DFT results

## gaseous TiCl3(O2CH), name: trichloro(formato)titanium
ωB97X-D3(BJ) results
vibrational zero-point energy: 0.779 eV
lowest harmonic vibrational wavenumber: 50 1/cm
max. harmonic vib. freq.: 3125 1/cm

## m-HfO2 (-111) slab in vacuum (P21/c, 6 cation layers), bare, doped with 1 La for Hf and 1 interstitial H per 44 Å² cell, dopants in the second cation layer
PBEsol on r2SCAN+rVV10 geometries results
remark: not checked against measurements
solution energy with chemical potentials set by H2O, hexagonal La2O3 and monoclinic HfO2: 0.810 eV per La
doping-induced change in the vacuum level difference (dopant-side surface minus opposite surface): 0.61 eV

## otherwise H-covered Ge(001)-2×1, reaction SiH2Cl* + H* → SiH2* + HCl(g) (elimination from an adsorbed fragment; the group's Cl leaves with the other site's H) at neighbouring atoms of two dimers in one row (Ge-SiH2Cl and Ge-H), 2.56 nm² cell
r2SCAN+rVV10 results
remark: the path's product lies well above the lowest
ΔE_ZPE of the reaction, with the products at infinite separation: -0.08 eV

## near-interface Si dangling bond (back bonds: 2 Si, 1 O) in SiO2 on Si(001), 1.2 Å into the Si from interface 1, total charge 0, reaction: Si• + H2 → Si-H + H
HSE06 hybrid DFT results
remark: one path at one site in one model; the released atom ends up bonded, not free; this method missed its lab check
ETS − EIS: 0.87 eV
reverse barrier: 1.27 eV
EFS − EIS: -0.40 eV

## amorphous SiO2 with 4.1 OH/nm², reaction [C4H9O3P]H* + Hf(MeCp)2Me(OMe) → [C4H9O3P]Hf(MeCp)2(OMe)* + CH4 (Hf(MeCp)2Me(OMe) = methoxo(methyl)bis(methylcyclopentadienyl)hafnium) at a full inhibitor layer of butylphosphonic acid (bound by BuPO3H2 + OH* → PC4H10O3* + H2O; 3.4 per nm²), surface cell area 1.45 nm²
HSE06-D3(BJ)//r2SCAN+rVV10 results
remark: not checked against measurements; a spectator ligand has slipped on or left its metal; one patch of a glass that a learned potential made; the separated products may be too high; the slab has a lower form
overall energy change of reaction from isolated reactants to isolated products: -1.13 eV

## elementary step CH3C(CH3)CH3* + * → CH3C(CH2)CH3* + H* on tetragonal WSi2(112) with Si termination
harmonic transition-state theory on r2SCAN+rVV10//rev-vdW-DF2 results
remark: the same calculation in rev-vdW-DF2 missed its lab check on barriers
log10 of the forward rate coefficient in s⁻¹ at 200 °C: -5.9
log10 of the forward rate coefficient in s⁻¹ at 300 °C: -2.7
log10 of the forward rate coefficient in s⁻¹ at 400 °C: -0.5
log₁₀(k_−1/s⁻¹), reverse step, per site with θ = 1 for each reacting adsorbate, T = 300 °C: -1.4

## gas-phase reaction PbEt3 → PbEt2 + Et
a collision-limit estimate on PBE0-D3(BJ) results
remark: not checked against measurements
log₁₀ of the upper-bound high-pressure-limit rate coefficient in s⁻¹ at 200 °C: 9.3
log₁₀ of the upper-bound high-pressure-limit rate coefficient in s⁻¹ at 300 °C: 11.0
log₁₀ of the upper-bound high-pressure-limit rate coefficient in s⁻¹ at 400 °C: 12.3

## a shorted capacitor of wurtzite Al0.67Sc0.33N (0001) between Pt(111) electrodes, 8 cation planes thick, ordered alloy with zigzag chains of the rarer cation, fcc Pt strained to fit the film, single domain, with 1 N added for each outermost cation at its top interface, polarized toward the top interface
PBEsol with a finer k-mesh on r2SCAN+rVV10 geometries results
remark: not checked against measurements; includes any change in the interface's reconstruction
uncorrected E_form relative to the stoichiometric interface, with the nitrogen chemical potential set by N2 at 0 K: 0.59 eV per N added

## H-terminated Si(001)-(2×1) under −3.0% biaxial strain, reaction SiCl2(g) + H* → SiHCl2* (insertion in a surface bond) at a surface Si atom, 2.22 nm² supercell
transition-state theory on r2SCAN+rVV10 results
remark: not checked against measurements
log10(rate/s⁻¹) per free site from the gas at 1 Torr, 400 °C: 1.2
log10(rate/s⁻¹) per free site from the gas at 1 Torr, 600 °C: 1.3
log10(rate/s⁻¹) per free site from the gas at 1 Torr, 800 °C: 1.4
log10(rate/s⁻¹) per free site from the gas at 1 Torr, 1000 °C: 1.5
log10(k/s⁻¹) from the adsorbed state at 400 °C: 8.8
log10(k/s⁻¹) from the adsorbed state at 600 °C: 9.7

## Mo(NH3)I* dissociation to Mo(NH2)I* and H* on the Mo/N termination of β-Mo2N(001)
harmonic transition-state theory on rev-vdW-DF2 results
remark: this method missed its lab check on barriers; the program warned about an electronic state
log₁₀(k_−1/s⁻¹), reverse step, per site with θ = 1 for each reacting adsorbate, T = 300 °C: -1.9

## Ce-alloyed polar Pca2₁ HfO2 with Ce on 6.25% of cation sites, epitaxially strained to the (001) plane of the polar phase at 0% biaxial strain, in its own lowest-energy orientation, single Hf30Ce2O64 SQS
DFT (PBEsol) results
remark: not checked against measurements
minimum pseudocubic lattice parameter: 5.045 angstrom
second-longest pseudocubic lattice parameter: 5.071 angstrom
longest pseudocubic lattice parameter: 5.247 angstrom

## Al2SiO5 on GaN(0001), O atom (bonded to 3 Al at 1.78 to 1.81 Å; 5.2 Å into the amorphous Al2SiO5 from the interface at the N face (000-1) of GaN) in a stack
r2SCAN ΔSCF on HSE06 geometries results
remark: atoms' shifts narrowly missed their lab check; one small model of the interface
O 1s chemical shift from the average binding energy in the bulk-like region of the amorphous Al2SiO5: -0.10 eV

## bare Cu(111), O atom (bonded to 3 Cu of the surface) of the adsorbed product of the step RuO4 → RuO3* + O*, coverage 1.14 per nm²
RPBE ΔSCF on r2SCAN+rVV10 geometries results
remark: its lab check passed, but had no case like this; the product may have lower forms
binding energy Eb of the oxygen 1s level with respect to the Fermi energy after calibration to one experimental line: 528.82 eV

## the reaction Al(Me-amd)(CH3)* → Al(CH3)* + Me-amd* on Ru(10-11), Me-amd: N,N'-dimethylacetamidinate
rev-vdW-DF2 results
remark: this method puts whole depositions too far uphill
reaction energy with each species adsorbed separately: -0.32 eV

## wurtzite AlN with Mg on 16.7% of the cation sites and Ta on 8.33% of the cation sites, (0001) film at -2% biaxial strain, one quasi-random Al36Mg8Ta4N48 cell
r2SCAN+rVV10 results
crystal volume per cation-sublattice site: 21.44 Å³
unit-cell c/a ratio: 1.636
average internal structural parameter u: 0.3778
mean biaxial stress (tension positive): -8.4 GPa

## monoclinic InGaZnO4 (IGZO) (P2/m), complex formed by a Sn-for-Ga substitution and a Mg-for-Zn substitution (SnGa–MgZn), Ga and Zn ordered in rows, charge +1, atom: Mg with 5 O at 1.94 to 2.22 Å, part of the defect
r2SCAN meta-GGA results
ground-state Bader charge of Mg: 1.67 e

## cubic RhAl (rhodium aluminide) (Pm-3m), substrate-free layer, 0.63 nm thick, parallel to the (110) plane, 3-atomic-layer slab, ordered Cl adsorption on the top side at a coverage of 8 × 10¹⁴ atoms/cm²
r2SCAN meta-GGA results
remark: this method missed its lab check on elements' work functions
electron work function W, mean of the top and bottom sides: 4.99 eV

## Si4O5N2 on Si(001), O atom (bonded to 2 Si at 1.62 to 1.64 Å with an angle of 123°; 0.4 Å from the defect's centre; 1.4 Å into the amorphous Si4O5N2 from the interface) at an N vacancy (charge 0; spin moment 1 μB; 1.0 Å into the amorphous Si4O5N2 from the interface) in a stack
PBEsol ΔSCF on HSE06 geometries results
remark: atoms' shifts narrowly missed their lab check; one small model of the interface; the mean of any spin-split line; atoms move off their sites
O 1s chemical shift relative to the same atom in the absence of the defect: 0.85 eV

## the superlattice intrinsic stacking fault on (1 1 1) with displacement vector 1/3[-1 -1 2] in L12 Al3Sc
r2SCAN meta-GGA results
ΔV/A: -0.06 angstrom
minimum Al–Al separation: 2.75 angstrom
shortest aluminum-scandium distance: 2.88 angstrom
minimum Sc–Sc separation: 4.05 angstrom

## gaseous tin tetrabromide (SnBr4), Sn atom (bonded to 4 Br), gas phase, single molecule
PBEsol ΔSCF on r2SCAN+rVV10 geometries results
remark: its calibration, in a metal, may not carry over
Sn 3d5/2 BE (vs. E_vac, one-point calibration to experiment): 494.25 eV

## bare TiN(100), reaction BuCN → C5H8N* + H* (by C-H scission, with the H going to the surface's N; BuCN = pentanenitrile), 1.16 nm² cell, gas at 10 Pa
transition-state theory on r2SCAN+rVV10 results
remark: this method missed its lab check on sticking probabilities; the product can fall back, so it assumes a further step that takes 1 s; with estimated vibrations
log10 of the site-normalised net rate (s⁻¹) at 150 °C, parallel reactions not considered: -8.0
log10 of the site-normalised net rate (s⁻¹) at 250 °C, parallel reactions not considered: -9.3
log10 of the site-normalised net rate (s⁻¹) at 350 °C, parallel reactions not considered: -10.1
log10 of the site-normalised net rate (s⁻¹) at 450 °C, parallel reactions not considered: -10.6

## dissociative attachment process e + Re(O)H → H + ReO⁻ in the gas phase
CCSD(T)//ωB97X-D3(BJ) results
remark: not checked against measurements; some of this molecule's thresholds have a large triples correction; a ground state's spin is unsure
thermodynamic threshold (T = 0 K): 1.66 eV

## a-Ga-Zn-O (cation ratio Ga:Zn = 1:5), Zn atom (bonded to 4 O; to 5 O without the defect; 3.99 Å from the defect) at an O vacancy (charge +2; the missing O was bonded to 4 Zn; nearest metals Zn at 1.9 Å, Zn at 2.4 Å, Zn at 2.7 Å, Zn at 2.8 Å and Ga at 3.1 Å)
HSE06 on r2SCAN geometries results
remark: such values missed their lab check; a learned potential made the glass; includes a lasting rearrangement of the glass; the sign means little, as η is near 1
⁶⁷Zn quadrupole coupling C_Q (eQV_zz/h): 21.0 MHz

## elementary step cyclo[C(CH3)(SiH2)CHCHCHCH]* → C5H4Me* + SiH2* on the silicon-terminated PtSi(011) surface (cell with b < a < c)
harmonic transition-state theory on r2SCAN+rVV10//rev-vdW-DF2 results
remark: the same calculation in rev-vdW-DF2 missed its lab check on barriers
log10 of the forward rate coefficient in s⁻¹ at 200 °C: 1.1
log10 of the forward rate coefficient in s⁻¹ at 300 °C: 3.4
log10 of the forward rate coefficient in s⁻¹ at 400 °C: 5.0
log₁₀(k_−1/s⁻¹), reverse step, per site with θ = 1 for each reacting adsorbate, T = 300 °C: 4.3